## [SnCl(OH)3(H2O)2] (solvent: water), distorted octahedral, S = 0
ωB97M-V/SMD//B3LYP-D4 with no outer waters results
intrinsic atomic orbital charge on Sn: 1.84 e
intrinsic atomic orbital charge on the Cl ligand: -0.52 e
mean intrinsic atomic orbital charge per water ligand: 0.18 e
mean intrinsic atomic orbital charge per hydroxide ligand: -0.56 e
intrinsic atomic orbital charge on the most positive H: 0.443 e

## [SnF(OH)(H2O)2] (solvent: water), disphenoidal, singlet
ωB97M-V/SMD//B3LYP-D4 with no outer waters results
intrinsic atomic orbital charge on Sn: 1.13 e
intrinsic atomic orbital charge on the F ligand: -0.72 e
intrinsic atomic orbital charge on the hydroxide ligand: -0.62 e
mean intrinsic atomic orbital charge per water ligand: 0.11 e
intrinsic atomic orbital charge on the most positive H: 0.424 e

## aqueous [SnCl2(OH)3(H2O)]⁻, octahedral, singlet
ωB97M-V/SMD//B3LYP-D4 with no outer waters results
intrinsic atomic orbital charge on Sn: 1.72 e
mean intrinsic atomic orbital charge per Cl ligand: -0.56 e
mean intrinsic atomic orbital charge per hydroxide ligand: -0.58 e
intrinsic atomic orbital charge on the water ligand: 0.15 e
intrinsic atomic orbital charge on the most positive H: 0.434 e

## [SnF2(OH)3(H2O)]⁻ anion in water, singlet octahedral complex
ωB97M-V/SMD//B3LYP-D4 with no outer waters results
intrinsic atomic orbital charge on Sn: 2.01 e
mean intrinsic atomic orbital charge per F ligand: -0.71 e
mean intrinsic atomic orbital charge per hydroxide ligand: -0.59 e
intrinsic atomic orbital charge on the water ligand: 0.16 e
intrinsic atomic orbital charge on the most positive H: 0.436 e

## aqueous [SnCl2(OH)4]²⁻, octahedral, singlet
ωB97M-V/SMD//B3LYP-D4 with no outer waters results
intrinsic atomic orbital charge on Sn: 1.72 e
mean intrinsic atomic orbital charge per Cl ligand: -0.62 e
mean intrinsic atomic orbital charge per hydroxide ligand: -0.62 e
intrinsic atomic orbital charge on the most positive H: 0.377 e

## aqueous [SnF(H2O)5]³⁺ ion, singlet octahedral complex
ωB97M-V/SMD//B3LYP-D4 with no outer waters results
intrinsic atomic orbital charge on Sn: 2.18 e
intrinsic atomic orbital charge on the F ligand: -0.60 e
mean intrinsic atomic orbital charge per water ligand: 0.28 e
intrinsic atomic orbital charge on the most positive H: 0.477 e

## SnF4(OH)2²⁻ ion in water solution, singlet octahedral complex
ωB97M-V/SMD//B3LYP-D4 with no outer waters results
intrinsic atomic orbital charge on Sn: 2.06 e
mean intrinsic atomic orbital charge per F ligand: -0.71 e
mean intrinsic atomic orbital charge per hydroxide ligand: -0.61 e
intrinsic atomic orbital charge on the most positive H: 0.384 e

## SnCl2(OH)2²⁻ ion in water solution, disphenoidal, singlet
ωB97M-V/SMD//B3LYP-D4 with no outer waters results
intrinsic atomic orbital charge on Sn: 0.86 e
mean intrinsic atomic orbital charge per Cl ligand: -0.76 e
mean intrinsic atomic orbital charge per hydroxide ligand: -0.67 e
intrinsic atomic orbital charge on the most positive H: 0.359 e

## aqueous [Sn(C2H8N2)(H2O)2]²⁺ ion, distorted seesaw, singlet, ligand bound by 2 amine N; ligand, in any protonation state: ethylenediamine
ωB97M-V/SMD//B3LYP-D4 with no outer waters results
intrinsic atomic orbital charge on Sn: 1.14 e
intrinsic atomic orbital charge on the ethylenediamine ligand: 0.59 e
mean intrinsic atomic orbital charge per water ligand: 0.14 e
intrinsic atomic orbital charge on the most positive H: 0.433 e

## [SnF5(H2O)]⁻ anion in water, singlet octahedral complex
ωB97M-V/SMD//B3LYP-D4 with no outer waters results
intrinsic atomic orbital charge on Sn: 2.16 e
mean intrinsic atomic orbital charge per F ligand: -0.67 e
intrinsic atomic orbital charge on the water ligand: 0.21 e
intrinsic atomic orbital charge on the most positive H: 0.452 e

## SnF2(OH)2²⁻ ion in water solution, disphenoidal, singlet
ωB97M-V/SMD//B3LYP-D4 with no outer waters results
intrinsic atomic orbital charge on Sn: 0.98 e
mean intrinsic atomic orbital charge per F ligand: -0.81 e
mean intrinsic atomic orbital charge per hydroxide ligand: -0.69 e
intrinsic atomic orbital charge on the most positive H: 0.357 e

## aqueous [SnF4]²⁻, seesaw, singlet
ωB97M-V/SMD//B3LYP-D4 with no outer waters results
intrinsic atomic orbital charge on Sn: 1.09 e
mean intrinsic atomic orbital charge per F ligand: -0.77 e

## [Sn(OH)4(H2O)2] (solvent: water), distorted octahedral, S = 0
ωB97M-V/SMD//B3LYP-D4 with no outer waters results
intrinsic atomic orbital charge on Sn: 1.96 e
mean intrinsic atomic orbital charge per hydroxide ligand: -0.58 e
mean intrinsic atomic orbital charge per water ligand: 0.17 e
intrinsic atomic orbital charge on the most positive H: 0.441 e